Computed values

At the PET-OMAD-S (machine-learned potential) level, InGaS3 (space group C2/m, #12) shows an atomic volume of 21 A^3/atom. At the DFT-PBEsol level, Sc2Al3Ga (space group R-3m, #166) shows an atomic volume of 17 A^3/atom.